Simulation summary

DFT (r2SCAN) run on Rh₂Si (No. 62), Co2Si-type structure, axes b < a < c, in shear on (101) along [010], other stresses relaxed finished: shear modulus (at small strain) = 119 GPa
DFT (r2SCAN) run on RuO2 (P42/mnm), rutile-type structure, in shear on (001) along [010], other stresses relaxed finished: shear modulus (at small strain) = 123 GPa
DFT (r2SCAN) run on Mo₅Si₃ (No. 140), W5Si3-type structure, in shear on (110) along [1-11], other stresses relaxed finished: shear modulus (at small strain) = 135 GPa
DFT (r2SCAN) run on ZrSi₂ (No. 63), C49 structure, axes c < a < b, in shear on (010) along [100], other stresses relaxed finished: shear modulus (at small strain) = 116 GPa
DFT-PBEsol run on Co (No. 194), in shear on (0001) along [1-100], other stresses relaxed finished: shear modulus (at small strain) = 113 GPa
DFT (r2SCAN) run on CuBe (Pm-3m), in shear on (112) along [-1-11], other stresses relaxed finished: shear modulus (at small strain) = 53 GPa
DFT (r2SCAN) run on HfB2 (P6/mmm), AlB2-type structure, in shear on (0001) along [1-100], other stresses relaxed finished: shear modulus (at small strain) = 273 GPa